Computed values

* Ti2SSe3, sheet: PBEsol (remark: doubtful) work function 5.37 eV
* Ta2Se3S, isolated sheet: revPBE (remark: doubtful) work function 5.44 eV
* NbWS2Te2, sheet, -1% biaxial strain in its plane: rVV10 (remark: doubtful) work function 4.85 eV
* Re2S3Se, sheet: HSEsol (remark: doubtful: this k-mesh is coarse for a metal) work function 4.51 eV